compound  case  theory  remark  length of the newly formed As–H bond in the product [Å]
bare In0.5Ga0.5As(110) slab  etch step *AsH + HCl(g) → Cl (on 1 In) + *AsH-H (HCl splitting its H-Cl bond; once the site has reacted with 1 HCl), simulation box with 1.46 nm² in-plane area  r2SCAN+rVV10  the alloy is an ordered stand-in  1.51